First-principles data

At the r²SCAN level, the (11-20) surface of B5PAs3Sb in R3m (5.1 Å film) shows an E_surf of 1.46 J/m2. According to optB88-vdW, the (10-10) surface of HfTiInN in P-3m1 (8.2 Å film) (remark: doubtful: it includes the strain energy of another functional's geometry) has an E_surf of 2.24 J/m2. According to PET-OMat-S (machine-learned potential), the (100) Ti₂RuNiGe₂ surface in No. 31 (7.6 Å thin film) has an E_surf of 1.93 J/m2. At the r²SCAN level, the (100) Sr₂CoTcO₆ surface in No. 87 (5.5 Å thin film) (remark: not the ground state) shows an E_surf of 0.91 J/m2. According to BLYP, the (110) surface of ScIrCoGa in F-43m (12.9 Å film) (remark: doubtful: it includes the strain energy of another functional's geometry) has an E_surf of 1.05 J/m2. At the GAM level, the (110) AgBi₂F₈ surface in No. 12 (7.0 Å thin film) (remark: doubtful: it includes the strain energy of another functional's geometry) shows an E_surf of 0.17 J/m2. According to r²SCAN+D3(BJ), the (001) LiScSi₂O₆ clinopyroxene surface in No. 15 (5.0 Å thin film) has an E_surf of 1.70 J/m2. According to r²SCAN, the (010) In₃NAsSb surface in No. 8 (6.1 Å thin film) has an E_surf of 0.54 J/m2. According to LAK, the (100) B₃N₂As surface in No. 119 (7.1 Å thin film) (remark: doubtful: it includes the strain energy of another functional's geometry) has an E_surf of 0.46 J/m2. According to GGA-PBEsol, the (110) FeRhPdZn surface in No. 216 (4.2 Å thin film) has an E_surf of 1.86 J/m2. According to HSE, the (001) Ba₄AgGe surface in No. 15 (12.3 Å thin film) (remark: doubtful: it includes the strain energy of another functional's geometry) has an E_surf of 0.39 J/m2. At the mBEEF level, the (001) YNiIn₂ surface in No. 63 (14.5 Å thin film) (remark: doubtful: it includes the strain energy of another functional's geometry) shows an E_surf of 1.35 J/m2. According to r²SCAN+rVV10+SOC, the (100) ordered Cd₀.₅Hg₀.₅S surface in No. 115 (14.5 Å thin film) (remark: doubtful: it includes the strain energy of another functional's geometry) has an E_surf of 0.47 J/m2. According to MACE-MPA-0 (machine-learned potential), the (10-10) surface of Zr6VGa2 in P-62m (19.6 Å film) has an E_surf of 1.54 J/m2. According to PET-OMat-S (machine-learned potential), the (010) CrPt₅ surface in No. 65 (11.7 Å thin film) has an E_surf of 1.74 J/m2. According to vdW-DF-cx, the (100) surface of BaSrCdPBi in Cmc21 (6.9 Å film) (remark: doubtful: it includes the strain energy of another functional's geometry) has an E_surf of 0.85 J/m2. According to MS-PBEl, the (100) SrPt₂CuGa surface in No. 119 (4.2 Å thin film) (remark: doubtful: it includes the strain energy of another functional's geometry) has an E_surf of 1.02 J/m2. According to GGA-PBEsol, the (100) surface of Hf2CN in P4/nmm (6.4 Å film) has an E_surf of 3.56 J/m2. According to HISS, the (100) YSc₂N₃ surface in No. 11 (16.9 Å thin film) (remark: doubtful: it includes the strain energy of another functional's geometry) has an E_surf of 3.31 J/m2. According to r²SCAN+SOC, the (110) surface of TaNb2Mo3 in P4/mmm (9.0 Å film) (remark: doubtful: it includes the strain energy of another functional's geometry) has an E_surf of 2.79 J/m2. According to MACE-MPA-0+D3(BJ) (machine-learned potential), the (100) surface of MgGaNO in Pca21 (14.0 Å film) has an E_surf of 1.74 J/m2. According to PET-MAD-S 1.6 (machine-learned potential), the (110) ScZr₄Ru₅ surface in No. 123 (9.1 Å thin film) has an E_surf of 2.40 J/m2. At the DFT-LDA level, the (001) surface of Tl2HgSiTe4 in I-42m (17.5 Å film) (remark: doubtful: it includes the strain energy of another functional's geometry) shows an E_surf of 0.63 J/m2. According to r²SCAN, the (11-20) surface of SrMgSe2 in R-3m (10.3 Å film) has an E_surf of 0.71 J/m2.